DFT results

a-Si3N4 surface at coverages of 4.3 nm⁻² for NH2 and 4.3 nm⁻² for NH, surface N atom (bonded to 3 Si; 3.7 Å below the adsorbate-free surface's top heavy atom) beside reacted CF3COOH (split into C2F3O2 (on Si) and H (on N)), coverage 0.86 per nm² by r2SCAN ΔSCF on r2SCAN+rVV10 geometries (remark: its lab check passed, but had no case like this; one small patch, and a learned potential made the glass; the surface is metastable, as it has a lower form; other products may be lower) → nitrogen 1s ionisation energy referred to the adsorbate-free surface's vacuum level after calibration against a single measured line 401.20 eV, N 1s CLS relative to the substrate component 0.18 eV, initial-state contribution to the substrate-referenced nitrogen 1s binding-energy shift 0.37 eV, ΔBE_final(N 1s) vs. substrate peak -0.19 eV
(101) surface of α-cristobalite SiO2 with Si-CH3 groups at a coverage of 4.9 nm⁻², N atom (in N2O; bonded to N and O) of reacted N2O (turned into CH3N2O (with CH3 from the slab, on Si)), coverage 0.61 per nm² by HSE06 ΔSCF on r2SCAN+rVV10 geometries (remark: its lab check passed, but had no case like this; other products may be lower; less sure, as electrons probably drifted into a level that the hole pulls down) → nitrogen 1s ionisation energy referred to the adsorbate-free surface's vacuum level after calibration against a single measured line 407.34 eV